- Ca-La-Ni compound CaLa$_{2}$Ni$_{2}$ in P2/m, #10: HSEsol density of states within about 0.4 eV of the Fermi level 0.678 states/eV per atom
- Ta3P5 in Cmcm: HISS+SOC density of states within about 0.4 eV of the Fermi level 0.410 states/eV per atom
- Nb-V-In compound NbV$_{2}$In in P4/mmm, #123: HISS density of states within about 0.4 eV of the Fermi level 0.563 states/eV per atom, highest zone-centre vibration of the computed cell 300.7 cm⁻¹, energy of mixing from Nb3In and V3In in the P4/mmm structure 101.1 meV/atom
- molybdenum titanium telluride Mo$_{2}$TiTe$_{6}$ in R-3, #148: r²SCAN+rVV10 (remark: doubtful: a missing or small moment may come from starting with too little spin, or none) density of states within about 0.4 eV of the Fermi level 0.502 states/eV per atom
- Zr2Pt2Se7Te in P3m1, +1% uniaxial strain along [1-100]: TM density of states within about 0.4 eV of the Fermi level 0.240 states/eV per atom
- Mo-Rh compound MoRh in Cmmm, #65: HSE06 density of states within about 0.4 eV of the Fermi level 0.433 states/eV per atom
- MoB2 in P63/mmc: r²SCAN density of states within about 0.4 eV of the Fermi level 0.256 states/eV per atom
- gadolinium cobalt silicide GdCoSi$_{3}$ in Fmm2, #42: PBEsol density of states within about 0.4 eV of the Fermi level 0.353 states/eV per atom, spin polarisation near the Fermi level -12.40 %, largest spin moment on one atom 6.917 μB
- barium palladium oxide BaPd$_{4}$O$_{8}$ in R-3m, #166: r²SCAN-L (remark: doubtful: a missing or small moment may come from starting with too little spin, or none) density of states within about 0.4 eV of the Fermi level 0.830 states/eV per atom
- Ti-Ta compound TiTa$_{3}$ in C2/m, #12: optB86b-vdW density of states within about 0.4 eV of the Fermi level 1.512 states/eV per atom
- Nb-V compound Nb$_{3}$V$_{2}$ in Fmmm, #69: LDA density of states within about 0.4 eV of the Fermi level 1.494 states/eV per atom
- TaMo4 in P-1: optB88-vdW density of states within about 0.4 eV of the Fermi level 0.536 states/eV per atom
- hafnium tantalum vanadium germanide HfTaV$_{2}$Ge$_{2}$ in P4mm, #99: PBEsol density of states within about 0.4 eV of the Fermi level 0.480 states/eV per atom
- Mg2AgZnHg2 in C2/m: PBEsol+D3 density of states within about 0.4 eV of the Fermi level 0.285 states/eV per atom
- Nd-Pt compound NdPt$_{2}$ in Fd-3m, #227: r²SCAN density of states within about 0.4 eV of the Fermi level 1.587 states/eV per atom, spin polarisation near the Fermi level 66.18 %, largest spin moment on one atom 3.474 μB
- ReB$_{2}$ (rhenium diboride) in P6$_{3}$/mmc, #194: AM05 density of states within about 0.4 eV of the Fermi level 0.367 states/eV per atom
- yttrium indium oxide Y$_{3}$InO in Pm-3m, #221: PBEsol density of states within about 0.4 eV of the Fermi level 0.606 states/eV per atom
- Hf$_{4}$S$_{3}$Se$_{2}$Te$_{3}$ in P3m1, #156: SCAN density of states within about 0.4 eV of the Fermi level 0.338 states/eV per atom
- Nb-Mo-Pt-Zn compound NbMoPt$_{6}$Zn$_{4}$ in I4/mmm, #139: r²SCAN density of states within about 0.4 eV of the Fermi level 0.398 states/eV per atom, highest zone-centre vibration of the computed cell 220.0 cm⁻¹, energy of mixing from MoPt3Zn2 and NbPt3Zn2 in the P4/mmm structure -11.15 meV/atom
- MoS3 in Imma: HSE06 density of states within about 0.4 eV of the Fermi level 0.493 states/eV per atom
- Cu-Sn compound Cu$_{3}$Sn in Pm-3m, #221: LDA density of states within about 0.4 eV of the Fermi level 0.271 states/eV per atom
- Ga$_{3}$Al$_{3}$N$_{4}$As$_{2}$ in P3m1, #156: HSE06 density of states within about 0.4 eV of the Fermi level 0.081 states/eV per atom
- Ta3HfV2C6 in P4mm: PBEsol density of states within about 0.4 eV of the Fermi level 0.447 states/eV per atom, shear modulus (Hill average) 218.6 GPa, Young's modulus (Hill average) 531.0 GPa, elastic constant C11 597.0 GPa, elastic constant C12 222.4 GPa, elastic constant C13 115.5 GPa
- La2Y2PSbBi2 in P2/m: PBEsol density of states within about 0.4 eV of the Fermi level 0.235 states/eV per atom, highest zone-centre vibration of the computed cell 225.3 cm⁻¹, energy of mixing from La4PSbBi2 and Y4PSbBi2 in the P2/m structure 20.32 meV/atom